First-principles data

When an indium dopant on a gallium site complexed with a gallium vacancy (InGa–VGa) in wurtzite GaN in P63mc, #186 (charge -1, spin 1, about Cs symmetry, nucleus: Ga with 4 N at 1.92 to 1.96 Å, 1.92 Å from the atom with the most spin, mean of 2 alike) is calculated with r²SCAN on HSE06 geometries, the ⁶⁹Ga quadrupole coupling constant is 12.8 MHz and the Voronoi spin population of the atom is -0.007 electrons.